First-principles data

| Formula | Symmetry | Functional | Colour CIELAB (L*) | Colour CIELAB (a*) | Colour CIELAB (b*) | Colour CIELAB (C*) |
|---|---|---|---|---|---|---|
| Ag3Au12Sn | P4/mmm | r²SCAN | 85 | 7 | 12 | 14 |
| Sc3RhPt2Ga3 | P-62m | r²SCAN | 76 | -5 | 4 | 6 |
| Pd4Sr2Sb3P | P-4m2 | r²SCAN | 78 | 0.00 | 32 | 32 |
| MnRh5Ga4 | P4/mmm | r²SCAN | 76 | -1 | 3 | 3 |
| CoFeHfSi2 | I-4m2 | r²SCAN | 72 | 4 | 3 | 4 |
| Cu6BaP2 | P4/mmm | r²SCAN | 73 | -1 | 8 | 8 |
| LaCH | C2/m | r²SCAN | 72 | -8 | 45 | 46 |
| Zn3MgSb3 | R-3 | r²SCAN | 70 | 1 | -7 | 7 |
| Ga2PdMg8 | C2/m | r²SCAN | 89 | 0.00 | -1 | 1 |
| Cu6YLa2 | P6/mmm | r²SCAN | 83 | 13 | 19 | 22 |
| Au4AgCu5 | Pmmm | r²SCAN | 84 | 1 | 12 | 12 |
| AuPtBaSb2 | P2_1/m | r2SCAN+rVV10 | 72 | -1 | -2 | 2 |
| MgNbCoIr | F-43m | r²SCAN | 78 | 1 | -5 | 5 |
| CuPd2Sr2 | C2/c | r²SCAN | 73 | 4 | 1 | 4 |
| RhPd6Cu | P4/mmm | r²SCAN | 88 | 0.00 | 4 | 4 |
| Ga4MgBa | P6/mmm | r²SCAN | 83 | 0.00 | -1 | 1 |